First-principles data

clean (101) face of TiO$_{2}$ in the anatase structure, Ga atom (bonded to 3 C, and to O of the surface) of intact adsorbed GaMe3, coverage = 0.86/nm2 by HSE06 ΔSCF on r²SCAN+rVV10 geometries (remark: its lab check passed, but had no case like this; its calibration, in a metal, may not carry over) → Ga 2p3/2 core ionization energy (relative to the vacuum level of the surface with no adsorbate, calibrated using one experimental peak) 1121.38 eV
bare GaN(10-10), surface Ga atom (bonded to 3 N, and to N of the adsorbate; level with the adsorbate-free surface's top heavy atom; one of 2 alike) beside the adsorbed product of the step N2H4 → NHNH2* + H* (N2H4 dissociates at a bond to H), coverage 1.01 per nm² by HSE06 ΔSCF on r²SCAN+rVV10 geometries (remark: its lab check passed, but had no case like this; its calibration, in a metal, may not carry over; the product may have lower forms) → Ga 2p3/2 core ionization energy (relative to the vacuum level of the surface with no adsorbate, calibrated using one experimental peak) 1121.78 eV
clean β-Ga$_{2}$O$_{3}$(010) surface, surface Ga atom (bonded to 5 O; 1.8 Å below the adsorbate-free surface's top heavy atom) beside reacted SiH2I2 (split into SiH2 (on O) and 2 × I (on Ga)), coverage = 0.73/nm2 by r²SCAN ΔSCF on r²SCAN+rVV10 geometries (remark: its lab check passed, but had no case like this; the surface is metastable, as it has a lower form; its calibration, in a metal, may not carry over; other products may be lower) → Ga 2p3/2 core ionization energy (relative to the vacuum level of the surface with no adsorbate, calibrated using one experimental peak) 1123.83 eV